bare TiSi2(001) in the C54 phase, tetrakis(dimethylamido)hafnium adsorbed on a full inhibitor layer of acetic acid (bound by AcOH → C2H3O2* + H*; 3.2 per nm²), less one molecule per cell,, 1.57 nm² cell by r²SCAN+rVV10 (remark: the slab has a lower form) => d_min(N_molecule–Ti_surface) 2.26 angstrom, height of the precursor's Hf relative to the undisturbed layer's topmost non-H atom -0.6 angstrom, net Bader charge of the adsorbed molecule -0.01 e